Ge (Fd-3m) with As on 3.12% of the Ge sites (1.4×10²¹ cm⁻³), periodic array of neutral dopants, at the undoped r2SCAN lattice, site symmetry -43m by r2SCAN (remark: not checked against measurements) => mean nearest-neighbor distance of As 2.506 Å, displacement of As from the lattice site 0.00 Å, mean nearest-neighbor distance of the replaced atom in the undoped host 2.458 Å
As-doped 2H-MoSe₂ (P63/mmc, 6.25% of Se sites substituted, 2.0×10²¹ cm⁻³), bulk layered crystal, periodic array of neutral dopants, at the undoped r2SCAN+rVV10 lattice, site symmetry 3m by r2SCAN+rVV10 (remark: not checked against measurements) => mean nearest-neighbor distance of As 2.520 Å, displacement of As from the lattice site 0.05 Å, mean nearest-neighbor distance of the replaced atom in the undoped host 2.530 Å
4H-SiC (P63mc) with As on 2.08% of the C sites (1.0×10²¹ cm⁻³), periodic array of neutral dopants, site beside 4 Si (hexagonal), at the undoped r2SCAN lattice, site symmetry 3m by r2SCAN (remark: not checked against measurements; another form is close in energy, and other methods may prefer it) => mean nearest-neighbor distance of As 2.200 Å, shortest nearest-neighbor distance of As 2.198 Å, longest nearest-neighbor distance of As 2.208 Å, displacement of As from the lattice site 0.00 Å, mean nearest-neighbor distance of the replaced atom in the undoped host 1.886 Å, mean linear lattice strain if the cell were freed 0.521 %
P42/mnm phase of SnO₂ containing 1.7×10²¹ arsenic atoms per cm³ in place of 6.25% of its tin atoms, periodic array of neutral dopants, at the undoped r2SCAN lattice, site symmetry mmm by r2SCAN (remark: not checked against measurements) => mean nearest-neighbor distance of As 1.929 Å, shortest nearest-neighbor distance of As 1.927 Å, longest nearest-neighbor distance of As 1.930 Å, displacement of As from the lattice site 0.00 Å, mean nearest-neighbor distance of the replaced atom in the undoped host 2.064 Å
4H polytype of SiC (P6₃mc) in which arsenic occupies 1.56% of the carbon sites (7.6×10²⁰ dopants per cm³), periodic array of neutral dopants, site beside 4 Si (hexagonal), at the undoped r2SCAN lattice, site symmetry 3m by r2SCAN (remark: not checked against measurements; another form is close in energy, and other methods may prefer it) => mean nearest-neighbor distance of As 2.197 Å, shortest nearest-neighbor distance of As 2.195 Å, longest nearest-neighbor distance of As 2.205 Å, displacement of As from the lattice site 0.00 Å, mean nearest-neighbor distance of the replaced atom in the undoped host 1.886 Å, mean linear lattice strain if the cell were freed 0.392 %
2H-stacked WS₂ (P63/mmc) in which arsenic substitutes for 1.56% of the sulfur atoms (impurity density 5.7×10²⁰ cm⁻³), bulk layered crystal, periodic array of neutral dopants, at the undoped r2SCAN+rVV10 lattice, site symmetry 3m by r2SCAN+rVV10 (remark: not checked against measurements) => mean nearest-neighbor distance of As 2.540 Å, displacement of As from the lattice site 0.19 Å, mean nearest-neighbor distance of the replaced atom in the undoped host 2.409 Å
As-doped Si₃Ge (P-4m2, 6.25% of Ge sites substituted, 7.5×10²⁰ cm⁻³), ordered alloy host, periodically repeated neutral impurities of -42m point symmetry, r2SCAN lattice of the dopant-free host by r2SCAN (remark: not checked against measurements) => mean nearest-neighbor distance of As 2.430 Å, displacement of As from the lattice site 0.00 Å, mean nearest-neighbor distance of the replaced atom in the undoped host 2.396 Å